Within BEEF-vdW, Mn substituting for Ir in L12 TiIr3 in Pm-3m (1 in 24) (remark: doubtful: it includes the strain energy of another functional's geometry) is found to have an energy of substitution of 0.4 eV.

A neutral B vacancy in HfZr2B6 in P-31m (27-atom cell) was studied in r²SCAN, where its near-Fermi-level density of states (DOS, window half-width ≈ 0.4 eV) equals 0.184 states/eV per atom.

InSnSe3(001) in P-1 (d_slab = 7.2 Å) was studied in GGA-PBEsol, where its CBM depth below vacuum equals 3.7 eV.

ordered Cd0.25Zn0.125Hg0.625S0.25Te0.75 in Cm was studied in SOGGA11, where its hole effective mass (harmonic mean over directions) equals 0.182 mₑ.

Within r²SCAN, a gallium-for-silicon substitution in Cu5Si2S7 in P1 (1 out of 4) is found to have an energy of substitution of 0.0 eV.

A neutral argon interstitial in ordered K0.5Na0.5InI2 in P2/m (32-atom supercell, referenced to the pure elements) was studied in HSE06, where its formation enthalpy equals 0.8 eV.

Within r²SCAN, USeTe in Pnma is found to have a near-Fermi-level density of states (DOS, window half-width ≈ 0.4 eV) of 0.729 states/eV per atom, a near-EF spin polarization of 86.63 % and a highest spin magnetic moment among all atomic sites of 2.047 Bohr magnetons.

TaRuSi(010) in P2_1/m (d_slab = 7.4 Å) was studied in r2SCAN+SOC, where its near-Fermi-level density of states (DOS, window half-width ≈ 0.2 eV) equals 0.624 states/eV per atom.

Mg3RhPd2Ga3 in P-62m was studied in GGA-PBEsol, where its near-Fermi-level density of states (DOS, window half-width ≈ 0.4 eV) equals 0.416 states/eV per atom.

Within r2SCAN+rVV10, a cadmium-for-molybdenum substitution (site 2 of 2) in Zn3Mo2O9 in P2_1/m (1 out of 4) is found to have a total spin moment ms of the cell of 4 Bohr magnetons and a highest spin magnetic moment among all atomic sites of 0.866 Bohr magnetons.

BaAg2Al2 in I4/mmm was studied in GGA-PBEsol, where its near-Fermi-level density of states (DOS, window half-width ≈ 0.2 eV) equals 0.609 states/eV per atom.

Within HISS, FeCo2Ni(110) in P4mm (d_slab = 5.2 Å) is found to have a calculated band gap of 0.0 eV.